Calculated properties

| Compound | Symmetry | Method | Remark | Formation energy [eV/atom] |
|---|---|---|---|---|
| C2Cr4GeZn | #187 | TPSS | doubtful: it includes the strain energy of another functional's geometry | -0.1 |